| compound | space group | case | theory | workfunction [eV] | expt. |
|---|---|---|---|---|---|
| orthorhombic Ag8Ba(151) slab | #65 | - | r2SCAN | 3.41 | - |
| tetragonal Sn2ThN(103) slab | #129 | - | r2SCAN | 3.40 | - |
| cubic GaSc3O(221) slab | #221 | - | PBEsol | 3.17 | - |
| tetragonal platinum(II) oxide(211) slab | - | - | r2SCAN | 5.92 | - |
| trigonal TlSb2O6(0001) slab | #162 | - | r²SCAN+rVV10 | 5.14 | - |
| monoclinic RhRuZrY4N(30-1) slab | #5 | - | PBEsol | 3.17 | - |
| Sc2Ti2ReIn | P4/mmm | (103) surface | PBEsol | 4.14 | - |
| tetragonal Rh2CaP2(103) slab | #139 | - | r2SCAN | 3.66 | - |
| tetragonal IrSc2O6(110) slab | #136 | - | r2SCAN | 6.49 | - |
| rhombohedral SnAl3KP4(11-20) slab | #160 | - | r²SCAN+rVV10 | 4.41 | - |
| hexagonal Au2Ba(11-22) slab | #191 | - | r²SCAN+rVV10 | 2.72 | - |
| tetragonal Pt5MgSi(001) slab | #123 | - | r2SCAN | 5.04 | - |
| tetragonal tantalum(301) slab | #136 | - | r2SCAN | 3.86 | Ta (bcc, Im-3m): work function 4.19 eV |
| orthorhombic CrNdB4(041) slab | #55 | - | r2SCAN | 3.69 | - |
| trigonal Zn4Ag2Li3(01-11) slab | #164 | - | r2SCAN | 3.17 | - |
| hexagonal Ni3Ge(30-31) slab | #194 | no spin | r2SCAN | 4.78 | - |
| hexagonal Al3Co(21-30) slab | #194 | no spin | r2SCAN | 4.41 | - |
| Nb3Mo4 | R-3m | (10-11) surface | r2SCAN | 3.72 | - |
| FeSi-type GaPd(201) slab | - | - | r2SCAN | 4.64 | - |
| orthorhombic Sn3MoTa6Hf2(110) slab | #66 | - | r2SCAN | 4.14 | - |
| orthorhombic CoReGd(103) slab | #74 | - | r2SCAN | 3.61 | - |
| tetragonal W2PrSi2C(113) slab | #123 | - | r2SCAN | 4.16 | - |
| orthorhombic Ir2PrSi2(001) slab | #62 | - | r2SCAN | 3.71 | - |
| orthorhombic SnLi3Ge2(100) slab | #65 | - | r²SCAN+rVV10 | 3.97 | - |
| Sn4Sb | I41/a | (121) surface | r2SCAN | 4.65 | - |
| cubic Zn3Ag(111) slab | #221 | - | r2SCAN | 4.58 | - |
| hexagonal Nb4CAs3(10-12) slab | #194 | - | r2SCAN | 3.83 | - |
| orthorhombic perovskite RhSrO3(001) slab | - | - | r2SCAN | 5.10 | - |
| orthorhombic In2CsSb2(001) slab | #71 | - | r²SCAN+rVV10 | 1.87 | - |
| Y2Au6In | I4/mmm | (114) surface | r2SCAN | 4.05 | - |
| orthorhombic In2CsSbAs(102) slab | #59 | - | r²SCAN+rVV10 | 3.73 | - |
| tetragonal iron palladium(102) slab | #129 | - | r2SCAN | 4.63 | - |